At the r2SCAN meta-GGA level, hexagonal HoRh3B2 (P6/mmm) shows an E_f of -0.79 eV per atom.
According to r2SCAN meta-GGA, trigonal Rb2Pb2Si2O7 (P-3m1) has an E_f of -2.33 eV per atom.
According to r2SCAN meta-GGA, orthorhombic ZrTiAs (Pnma) has an E_f of -1.10 eV per atom.
According to r2SCAN meta-GGA, Sc4ZrRu5 (P4/mmm) has an E_f of -0.62 eV per atom.
At the r2SCAN meta-GGA level, monoclinic RbTcF5 (C2/c) shows an E_f of -2.69 eV per atom.
According to r²SCAN+U, monoclinic Sr2CrF8 (C2/m) has an E_f of -3.55 eV per atom.
According to r2SCAN meta-GGA, monoclinic Ca5Mg4 (C2/m) has an E_f of -0.04 eV per atom.
According to r2SCAN meta-GGA, tetragonal La2Ni4GaGe3 (P-4m2) has an E_f of -0.69 eV per atom.
According to r²SCAN+rVV10, triclinic Bi3Te2Cl10 (P-1) has an E_f of -1.04 eV per atom.
According to r2SCAN meta-GGA, Sr2Pd2Ag (Immm) has an E_f of -0.55 eV per atom.
At the r2SCAN meta-GGA level, monoclinic HfTi2Ni2Pd2As4 (Pm) shows an E_f of -0.77 eV per atom.
According to r2SCAN meta-GGA, SrTmSi4N7 (P63mc) has an E_f of -1.51 eV per atom.
According to r²SCAN+U, K3Sr2MoO6 (C2/m) has an E_f of -2.30 eV per atom.
At the r²SCAN+U level, SrCuIrO5 (C2/c) shows an E_f of -1.45 eV per atom.
Experimentally, Fe7Se8 (α) has a formation enthalpy of -463.5 kJ/mol (298.15 K, direct synthesis calorimetry). According to r2SCAN meta-GGA, trigonal Fe7Se8 (P3121) has an E_f of -0.32 eV per atom.
According to r2SCAN meta-GGA, Nb3ZnC (Cmcm) has an E_f of -0.40 eV per atom.